According to transition-state theory on optB88-vdW//r²SCAN+rVV10 (no better than guessing on published processes), the initial uptake of Mo(C6H6)2 after the inhibitor bis(dimethylamino)dimethylsilane (100 Pa; a full layer wherever it stays) on bare TiN(100) versus amorphous SiO2 with 4.1 OH per nm² (precursor at 10 Pa) (remark: r2SCAN+rVV10 missed its lab check on sticking probabilities; first steps on ideal surfaces, not a film's selectivity; one patch of a glass that a learned potential made; the limits are for a further step that takes 1 s or no time; the slab has a lower form; this approach missed its lab check on selectivity; uptake on SiO2 is rough; uptake on TiN(100) is rough) has a lower limit of log10 of the uptake rate on TiN(100) over that on SiO2 (150 °C) of 3.2 and a upper limit of log10 of the uptake rate on TiN(100) over that on SiO2 (150 °C) of 4.9.